Calculated properties

Crystal  Space group  Case  Method  Remark  Result  experiment
Se2Te  C2  -  AFQMC  -  E_coh per atom 2.542 eV per atom  -
LaAuSb  P63mc  -  rSCAN  -  E_f -1.02 eV per atom  -
La3GaO6  Cmc21  under 12 GPa  DFT-r2SCAN  -  low-frequency dielectric constant 14.0  -
AgCl  P42/mnm  -  HSEsol  -  calculated E_gap 2.49 eV  AgCl (Fm-3m): band gap = 3.25 eV
TaNb5AsSb5  Imm2  -  MACE-MPA-0 (machine-learned potential)  -  cell volume per atom 20.8 A^3/atom  -
CuBi3O6  P2/m  -  DFT-PBEsol  doubtful: two programs disagree under PBEsol  mh* (harmonic average over directions) 2.037 m₀  -
CsAuClF2  C2/m  -  DFT-r2SCAN  doubtful  mh* (harmonic average over directions) 4.268 m₀  -
tantalum monoboride (TaB)  Cmcm  [100]–[010] shear strain: +1.5%  HSE03  -  calculated E_gap 0.00 eV  unstrained TaB (Cmcm): band gap = 0 eV (a metal, no gap)
La2PTe  R-3m  at the lattice parameters of La2AsTe  SG4  -  DOS within ~0.2 eV of EF 0.444 states/eV per atom; Fermi velocity averaged over the Fermi surface 5.159 10⁵ m/s; direction-averaged Drude plasma frequency 3.470 eV; Drude plasma frequency for light polarized in the basal plane 3.743 eV; Drude plasma energy ħω_p along the c axis 2.844 eV; direction-averaged ρλ 22.94 10⁻¹⁶ Ω m²  -
CsNa2Sb  R-3m  -  DFT (LDA)  doubtful: it relaxed to a cell whose proportions differ from the given one's by over 8%  E_f -0.50 eV per atom  -
V4Al3  I4/mmm  -  DFT-PBEsol  -  wavenumber of the lowest-lying optical phonon at the Brillouin zone centre (negative if imaginary) 145.8 cm⁻¹; phonon-induced electrical resistivity parallel to the basal plane at room temperature 14.06 uOhm cm; phonon-limited electrical resistivity ρc at room temperature 96.36 uOhm cm; electron-phonon coupling constant λ 0.287; electron mean free path λ (300 K) 7.149 nm  -
ZrAuCuSn  Pmmm  -  DFT-r2SCAN  -  E_f -0.32 eV per atom  -
ZrTiAg  I4mm  +2% strain along [100], no Poisson relaxation  EAM (force field)  -  wavenumber of the lowest-lying optical phonon at the Brillouin zone centre (negative if imaginary) 106.2 cm⁻¹  -
Cd3ZnS4  I-42m  -  DFT-HSE06  -  calculated E_gap 2.30 eV  -
Mg2ZnBN3  P63/mmc  -  SevenNet-0 (machine-learned potential)  without LO-TO splitting  highest phonon wavenumber at q = 0 (without LO–TO splitting) 1842 cm⁻¹  -
Mg3ZnTe4  R-3m  -  DFT-PBEsol  without LO-TO splitting  highest phonon wavenumber at q = 0 (without LO–TO splitting) 274 cm⁻¹  -
Ba2Zn2O2SeTe  P3m1  -  DFT-PBEsol  without LO-TO splitting  highest phonon wavenumber at q = 0 (without LO–TO splitting) 570 cm⁻¹  -
HfZr3O8  C222  -  WC  -  calculated direct gap Eg,dir 3.898 eV  -
LaZnGa2Al4  P4/mmm  -  optB86b-vdW  -  DOS within ~0.2 eV of EF 0.350 states/eV per atom  -
Ge2BiSbSe5  Cm  -  DFT (LDA)  doubtful: it includes the strain energy of another functional's geometry  E_f -0.20 eV per atom  -
GaSc2In3N6  P3m1  -  DFT-r2SCAN  -  cell volume per atom 11.7 A^3/atom  -
C54 titanium digermanide  -  +1% biaxial strain in (001), no Poisson relaxation  DFT-PBEsol  -  calculated E_gap 0.00 eV  unstrained TiGe2 (Fddd): band gap = 0 eV (metallic, no gap)
NbWSnP  Imm2  -  DFT-r2SCAN  -  cell volume per atom 17.8 A^3/atom  -
Ba2CaAl  P4mm  -  MACE-MPA-0 (machine-learned potential)  -  cell volume per atom 43.0 A^3/atom  -